DFT results

CuPSe₂ (space group C2/c) / r2SCAN+rVV10 / total magnetic moment per atom 0.00 μ_B/atom
BaMg₄Ga (space group Pmma) / r²SCAN / total magnetic moment per atom 0.00 μ_B/atom
PbScInTeSe₆ (space group C2) / r2SCAN+rVV10 / total magnetic moment per atom 0.00 μ_B/atom
ScCo₂NiB (space group P4/mmm) / r²SCAN / total magnetic moment per atom 0.00 μ_B/atom
TiO2 (space group Fd-3m) / HSE / total magnetic moment per atom 0.00 μ_B/atom
Zr₂TiO₆ (space group P4₂/mnm) / r²SCAN / total magnetic moment per atom 0.00 μ_B/atom
Th(CO3)(OH)2 (space group P21) / r2SCAN+rVV10 / total magnetic moment per atom 0.00 μ_B/atom
Sc₂BrF₅ (space group P4/mmm) / r²SCAN / total magnetic moment per atom 0.00 μ_B/atom
YbNiH₃ (space group Pm3̄m) / r²SCAN / total magnetic moment per atom 0.00 μ_B/atom
SrHf(BO₃)₂ (space group R3̄) / HSE / total magnetic moment per atom 0.00 μ_B/atom
MgIn2SeS3 (space group P41) / r2SCAN+rVV10 / total magnetic moment per atom 0.00 μ_B/atom
Ag₅Ga₆O₁₂ (space group P2₁/m) / r²SCAN / total magnetic moment per atom 0.00 μ_B/atom